H-covered Si(001)-2×1 with unrebonded SB steps, reaction Ge2H6(g) + H* → GeH3* + GeH4(g) (exchange with a surface group; the molecule's Ge atom gives one of its own H atoms to the leaving group, and takes the surface's) at a surface Si atom at a step's edge, 4.73 nm² cell by transition-state theory on ωB97M-V//r2SCAN+rVV10 (remark: not checked against measurements) → common logarithm of the rate constant in s⁻¹ for the adsorbed reactant to cross the barrier at 800 °C 5.7, common logarithm of the rate constant in s⁻¹ for the adsorbed reactant to cross the barrier at 1000 °C 6.9